Computed values

orthorhombic ScAgSn (Ima2) / PBE / formation energy from the elements: -0.5 eV/atom
monoclinic K₂SnGe₂O₇ (C2/c), gap: HSE06, wavelength: 589, thickness: 500 / r2SCAN with independent particles and HSE06's gap, where absorption reaches 1 per μm (remark: by direct transitions alone, 0.22 eV above the indirect gap) / photon energy at α = 1 × 10⁴ cm⁻¹: 4.76 eV